Simulation summary

single Rh atom on free-standing monolayer 1H-WS$_2$ with one S of the top layer substituted by O, at the top of the penetration barrier
functional: r²SCAN+rVV10
shortest Rh–W interatomic distance: 2.32 Å
sheet deformation energy: 7.52 eV